Simulation summary

YLuGe2 [Pbcm], 2 + 2 superlattice by HSE06 → calculated band gap 0.00 eV
Os8AlGa [P4/n], 2 + 2 superlattice by r2SCAN → calculated band gap 0.00 eV